Calculated properties

| formula | symmetry | theory | remark | ΔE_mix vs. Fm3̄m Li₂O and Fm3̄m Li₂S [meV per atom] |
|---|---|---|---|---|
| Li₈SO₃ | Pm3̄m, no. 221 | PET-OMat-S+D3(BJ) (machine-learned potential) | doubtful: the cell and its end members may not have kept one structure | 108.5 |